## gaseous TeMe(NHtBu)⁻, doublet, anion of: (tert-butylamido)(methyl)tellurium
ωB97X-D3(BJ) results
net atomic charge of tellurium in the Hirshfeld scheme: -0.35 e
charge on the methyl ligand from Hirshfeld population analysis: -0.17 e
Hirshfeld group charge of t-BuNH: -0.48 e
net Hirshfeld spin population at the Te site: 0.48
Hirshfeld spin population ρ$_s$(CH₃): 0.03
stockholder spin population of the tert-butylamido ligand: 0.49